First-principles data

MgO, magnesium divacancy, charge -2, spin 1, about D2h symmetry, nucleus: Mg with 6 O at 2.01 to 2.16 Å, 2.04 Å from the atom with the most spin, mean of 4 alike
functional: r2SCAN on HSE06 geometries
remark: the isotropic part lacks core polarization
²⁵Mg isotropic hyperfine coupling constant: 1.45 MHz
magnesium-25 anisotropic HFCC b defined by A∥ = a_iso + 2b: -0.32 MHz